First-principles data

According to r2SCAN+rVV10, the reaction AsH3(g) → AsH2* + H* (dissociative adsorption) at neighbouring atoms of two dimers in one row (bare Si and bare Si) on otherwise H-passivated Si(001)-2×1 surface (2.36 nm² supercell) has a zero-point correction to E_ads before reaction of 0.07 eV and a ΔZPE of reaction (separated reactants → product) of 0.06 eV.
At the r2SCAN+rVV10 level, the etch step (*Si)3CH + HF(g) → (*Si)2CH2 + *SiF (HF breaking the C-Si back bond) on (000-1) face of 4H-SiC with one hydrogen atom bonded to every surface carbon atom (cell area 0.98 nm²) (remark: on the hexagonally stacked one of this polytype's two terraces) shows a ΔZPE for reactant adsorption of 0.04 eV.
According to r2SCAN+rVV10, the etch step F2(g) → F (on a further Ge) + F (on its neighbour Ge and a further Ge), with the surface's Ge-Ge parted (the first reaction of F2 near the Si-Ge back bond of (*Ge)(*Si)SiF2; once the site has reacted with 1 F2) on F-terminated Si0.5Ge0.5(100)-(2×1) surface with one F per dimer atom (site with one Si initially bonded to two F (1.59, 1.59 Å), one Si (2.34 Å) and one Ge (2.38 Å), cell area 1.22 nm²) (remark: one random arrangement of the alloy) has a ΔZPE of adsorption before reaction of 0.03 eV and a ΔZPE of reaction (separated reactants → product) of 0.04 eV.
At the r2SCAN+rVV10 level, the reaction O-SiCl3* + NH3 → O-SiCl2(NH2)* + HCl (co-reactant's ligand exchange; following O-H* + SiCl4 → O-SiCl3* + HCl; the grafted Si is bonded to one O of the surface) on α-cristobalite SiO2(101) with 4.9 single silanols per nm² (1.63 nm² cell) (remark: that state lies past the path's highest saddle) shows a zero-point correction to E_ads before reaction of 0.17 eV.
At the r2SCAN+rVV10 level, the etch step *HfF4 + HF(g) → *HfF4-F + H (on 1 O) (HF splitting its H-F bond) on amorphous HfO2 surface with an F coverage of 6.7 nm⁻² (Hf site, CN = 7, starting bonds (Å): O 1.96/2.03/2.03, F 2.16/2.18/2.25/2.43, cell 1.19 nm²) (remark: one patch of a glass that a learned potential made; one site of one small amorphous model; the surface is metastable, as it has a lower form) shows a ΔZPE of adsorption before reaction of 0.07 eV.
At the r2SCAN+rVV10 level, the etch step CCl4(g) → CCl3 (near the surface, with no covalent bond to it) + Cl (on 1 Si), where the CCl3 is held as a cation (CCl4 breaking its C-Cl bond) on clean (0001) face of beta-Si3N4 (cell area 1.50 nm²) (remark: the surface is metastable, as it has a lower form) shows a ΔZPE for reactant adsorption of 0.02 eV and a ΔZPE of reaction, from isolated reactants to product of 0.01 eV.
At the r2SCAN+rVV10 level, the reaction N-H* + TiCl4 → N-TiCl3* + HCl (first ligand exchange) on AlN(10-10) with full NH2 coverage of the surface Al sites and full H coverage of the surface N sites (one per site) (0.93 nm² supercell) shows a zero-point correction to E_ads before reaction of 0.04 eV.
According to r2SCAN+rVV10, the reaction SiCl2(g) → SiCl2* (addition to dangling bonds; the Si atom bridges the two sites) at the two atoms of one dimer (bare Ge and bare Ge) on otherwise H-passivated Ge(001)-2×1 surface (2.56 nm² supercell) (remark: one of the step's bonds has already formed) has a zero-point correction to E_ads before reaction of 0.04 eV.